When the tetragonal lanthanum oxide bromide (001) surface (P4/nmm, tetragonal) (Br termination above La) is calculated with r²SCAN, the vertical relaxation of surface bromine (negative towards the centre of the slab) is 0.07 Å.
When the monoclinic Fe2TlS3 (10-1) surface (P21/m, monoclinic) (Tl termination above S) is calculated with r²SCAN, the vertical relaxation of surface thallium (negative towards the centre of the slab) is -0.51 Å.
We ran r²SCAN+rVV10 on the monoclinic SnCaBa2S4 (001) surface (P2/m, monoclinic) (half a layer of BaSn termination above S) and found that its vertical relaxation of surface barium (negative towards the centre of the slab) is -0.19 Å and its vertical relaxation of surface tin (negative towards the centre of the slab) is -0.51 Å.
We ran r²SCAN on the tetragonal InNi2Sc2 (110) surface (P4/mbm, tetragonal) (half a layer of In termination above Sc) and found that its vertical relaxation of surface indium (negative towards the centre of the slab) is -0.07 Å.
We ran r²SCAN on the (111) surface plane of thortveitite (scandium pyrosilicate) (C2/m, monoclinic) (O termination above ScO) and found that its vertical relaxation of surface oxygen (negative towards the centre of the slab) is -0.20 Å.
When the half-Heusler RhHfSb (100) surface (F-43m, cubic) (half a layer of Rh termination above HfSb) is calculated with r²SCAN, the vertical relaxation of surface rhodium (negative towards the centre of the slab) is -0.34 Å.
We ran r²SCAN on the tetragonal InPd5P (112) surface (P4/mmm, tetragonal) (2 Pd termination above PdInP) and found that its vertical relaxation of surface palladium (negative towards the centre of the slab) is -0.08 Å.
We ran r²SCAN on the tetragonal ThSiSe (103) surface (I4/mmm, tetragonal) (half a layer of Si termination above Se) and found that its vertical relaxation of surface silicon (negative towards the centre of the slab) is -0.62 Å.